DFT results

Hf3Pt2Se10 (space group C2/m) was studied in HSE06+D3, where its theoretical electronic band gap equals 1.12 eV.